{"compound": "α-Al2O3", "space_group": "R-3c", "system": "tantalum incorporated on the aluminum sublattice, charge +1, spin 1/2, about C1 symmetry, nucleus: Al with 6 O at 1.84 to 1.99 Å, 3.54 Å from the atom with the most spin", "method": "HSE", "remark": "the isotropic part lacks core polarization", "principal ²⁷Al hyperfine value (smallest in size) [MHz]": 22.1, "principal ²⁷Al hyperfine value (middle in size) [MHz]": 22.3, "principal ²⁷Al hyperfine value (largest in size) [MHz]": 27.2}